Simulation summary

Calculations on defect chalcopyrite Ga2CdSe4 with at 0 K, r²SCAN yield a largest clamped electro-optic coefficient of 4.49 pm/V, a clamped Pockels figure of merit n³r maximised over direction of 75.4 pm/V and a maximum clamped EO figure of merit n³r/εr (εr in the field direction) of 7.69 pm/V.
Calculations on WPb2O5 [No. 9] with at 0 K, r²SCAN yield a largest clamped electro-optic coefficient of 12.54 pm/V, a maximum clamped electro-optic figure of merit n³r of 208.6 pm/V and a constant-strain n³r normalised by the permittivity along the field for the most favourable direction of 3.36 pm/V.
Calculations on TiCaNa2S4 [No. 3] with at 0 K, r²SCAN yield a largest clamped electro-optic coefficient of 21.93 pm/V, a maximum clamped electro-optic figure of merit n³r of 356.4 pm/V and a maximum clamped EO figure of merit n³r/εr (εr in the field direction) of 20.60 pm/V.
Calculations on TaMg3ON3 [No. 8] with at 0 K, r²SCAN+rVV10 yield a largest clamped electro-optic coefficient of 158.90 pm/V, a clamped Pockels figure of merit n³r maximised over direction of 2975.5 pm/V and a maximum clamped EO figure of merit n³r/εr (εr in the field direction) of 21.79 pm/V.
Calculations on GaLiTeS [No. 9] with at 0 K, r²SCAN yield a largest clamped electro-optic coefficient of 5.84 pm/V, a maximum clamped electro-optic figure of merit n³r of 81.9 pm/V and a constant-strain n³r normalised by the permittivity along the field for the most favourable direction of 9.41 pm/V.
Calculations on VNa3SeS3 [No. 36] with at 0 K, r²SCAN+rVV10 yield a largest clamped electro-optic coefficient of 10.44 pm/V, a maximum clamped electro-optic figure of merit n³r of 139.2 pm/V and a constant-strain n³r normalised by the permittivity along the field for the most favourable direction of 11.68 pm/V.
Calculations on Hg2SiTe4 [No. 82] with at 0 K, r²SCAN+rVV10 yield a largest clamped electro-optic coefficient of 10.38 pm/V, a maximum clamped electro-optic figure of merit n³r of 412.2 pm/V and a constant-strain n³r normalised by the permittivity along the field for the most favourable direction of 22.89 pm/V.
With at 0 K, r²SCAN, we obtain for RbHg(CO3)F [P-6] a largest clamped electro-optic coefficient of 6.28 pm/V, a clamped Pockels figure of merit n³r maximised over direction of 34.2 pm/V and a maximum clamped EO figure of merit n³r/εr (εr in the field direction) of 3.54 pm/V.
With at 0 K, the Pockels tensor, we obtain for CsHIF7 [No. 2] a largest clamped electro-optic coefficient of 0.00 pm/V, a maximum clamped EO figure of merit n³r/εr (εr in the field direction) of 0.00 pm/V and a clamped Pockels figure of merit n³r maximised over direction of 0.0 pm/V.
Calculations on RbBrO3 [R3m] with at 0 K, r²SCAN yield a largest clamped electro-optic coefficient of 2.67 pm/V, a clamped Pockels figure of merit n³r maximised over direction of 10.2 pm/V and a maximum clamped EO figure of merit n³r/εr (εr in the field direction) of 1.88 pm/V.
With at 0 K, r²SCAN, we obtain for NbCaO2F3 [No. 9] a largest clamped electro-optic coefficient of 28.37 pm/V, a maximum clamped electro-optic figure of merit n³r of 183.5 pm/V and a constant-strain n³r normalised by the permittivity along the field for the most favourable direction of 4.16 pm/V.
Calculations on AgAlGeSe4 [I-4] with at 0 K, r²SCAN+rVV10 yield a largest clamped electro-optic coefficient of 5.22 pm/V, a maximum clamped electro-optic figure of merit n³r of 99.3 pm/V and a constant-strain n³r normalised by the permittivity along the field for the most favourable direction of 10.62 pm/V.
With at 0 K, r²SCAN, we obtain for WTlSbO6 [No. 46] a largest clamped electro-optic coefficient of 7.78 pm/V, a maximum clamped EO figure of merit n³r/εr (εr in the field direction) of 4.12 pm/V and a clamped Pockels figure of merit n³r maximised over direction of 69.9 pm/V.
Calculations on VH2BO5 [No. 9] with at 0 K, r²SCAN yield a largest clamped electro-optic coefficient of 16.87 pm/V, a clamped Pockels figure of merit n³r maximised over direction of 138.8 pm/V and a maximum clamped EO figure of merit n³r/εr (εr in the field direction) of 15.68 pm/V.
Calculations on (H3O)PbI3 [R3] with at 0 K, r²SCAN yield a largest clamped electro-optic coefficient of 9.84 pm/V, a maximum clamped electro-optic figure of merit n³r of 69.3 pm/V and a constant-strain n³r normalised by the permittivity along the field for the most favourable direction of 10.62 pm/V.
Calculations on NbBaO2N [No. 26] with at 0 K, r²SCAN yield a largest clamped electro-optic coefficient of 23.20 pm/V, a maximum clamped electro-optic figure of merit n³r of 330.5 pm/V and a constant-strain n³r normalised by the permittivity along the field for the most favourable direction of 14.80 pm/V.
Calculations on ordered Ba1.5Ca0.5PBr [No. 8] with at 0 K, r²SCAN+rVV10 yield a largest clamped electro-optic coefficient of 3.61 pm/V, a clamped Pockels figure of merit n³r maximised over direction of 44.3 pm/V and a maximum clamped EO figure of merit n³r/εr (εr in the field direction) of 3.44 pm/V.
Calculations on MoTaCsO6 [No. 9] with at 0 K, r²SCAN yield a largest clamped electro-optic coefficient of 32.86 pm/V, a clamped Pockels figure of merit n³r maximised over direction of 331.2 pm/V and a maximum clamped EO figure of merit n³r/εr (εr in the field direction) of 7.59 pm/V.
With at 0 K, r²SCAN, we obtain for RhBaFrH6 [No. 216] a largest clamped electro-optic coefficient of 9.98 pm/V, a clamped Pockels figure of merit n³r maximised over direction of 64.8 pm/V and a maximum clamped EO figure of merit n³r/εr (εr in the field direction) of 5.83 pm/V.
With at 0 K, r²SCAN, we obtain for Nb3K3RbSbO12 [No. 160] a largest clamped electro-optic coefficient of 26.64 pm/V, a maximum clamped EO figure of merit n³r/εr (εr in the field direction) of 8.45 pm/V and a clamped Pockels figure of merit n³r maximised over direction of 276.7 pm/V.
Calculations on HgAg2Br4 [No. 82] with at 0 K, r²SCAN yield a largest clamped electro-optic coefficient of 16.07 pm/V, a clamped Pockels figure of merit n³r maximised over direction of 137.4 pm/V and a maximum clamped EO figure of merit n³r/εr (εr in the field direction) of 13.96 pm/V.
Calculations on ScLiNa2H6 [No. 146] with at 0 K, r²SCAN yield a largest clamped electro-optic coefficient of 2.80 pm/V, a clamped Pockels figure of merit n³r maximised over direction of 18.4 pm/V and a maximum clamped EO figure of merit n³r/εr (εr in the field direction) of 0.90 pm/V.
With at 0 K, r²SCAN, we obtain for TiCaNa2O4 [No. 121] a largest clamped electro-optic coefficient of 2.55 pm/V, a maximum clamped EO figure of merit n³r/εr (εr in the field direction) of 1.91 pm/V and a clamped Pockels figure of merit n³r maximised over direction of 12.1 pm/V.
With at 0 K, r²SCAN, we obtain for K2MoO6Te [No. 160] a largest clamped electro-optic coefficient of 17.48 pm/V, a clamped Pockels figure of merit n³r maximised over direction of 135.3 pm/V and a maximum clamped EO figure of merit n³r/εr (εr in the field direction) of 11.63 pm/V.